Simulation summary

Q: What does LDA on r2SCAN+rVV10 geometries give for a free-standing (112) film of 6 cation layers cut from anatase (I41/amd) TiO2 (with 1 × (O added as a peroxide) on each face per 29 Å² cell) (remark: not checked against measurements; these methods wrongly put other TiO2 phases below rutile)?
A: The energy relative to bulk rutile (P42/mnm) and isolated O$_{2}$ at 0 K is 283.1 meV per cation and the ΔE$_{bulk}$ of the parent crystal vs. rutile (P42/mnm) is -35.8 meV per cation.